First-principles data

At the r2SCAN+rVV10//rev-vdW-DF2 level, NH3 adsorbed on Ru(0001) precovered with 6.9 Cl per nm² (1.02 nm² cell) (remark: the same calculation in rev-vdW-DF2 missed its lab check on clean surfaces) shows an adsorption energy (negative values indicate binding) of -1.27 eV and a shift in adsorption energy vs. the clean surface (positive if weaker) of 0.03 eV.
According to optB88-vdW//rev-vdW-DF2, CH3OH adsorbed on Rh(111) precovered with 1.3 hfac per nm² (1.57 nm² cell, hfac: hexafluoroacetylacetonate) (remark: the same calculation in rev-vdW-DF2 missed its lab check on clean surfaces) has an adsorption energy (negative values indicate binding) of -1.23 eV.
According to r2SCAN+rVV10//rev-vdW-DF2, N$_{2}$H$_{4}$ adsorbed on the (211) face of iridium after preadsorption of 1.6 C5H4CH3 groups per nm² (surface cell area 1.82 nm²) (remark: the same calculation in rev-vdW-DF2 missed its lab check on clean surfaces) has an adsorption energy (negative values indicate binding) of -1.89 eV.
At the optB88-vdW//rev-vdW-DF2 level, the SiH$_{3}$Br adsorbate on a Mo/Si-terminated (110) slab of tetragonal MoSi$_{2}$ (remark: the same calculation in rev-vdW-DF2 missed its lab check) shows an adsorption energy (negative values indicate binding) of -1.70 eV and a formation energy relative to SiH$_{4}$(g), HBr(g) and H$_{2}$(g) of -2.46 eV.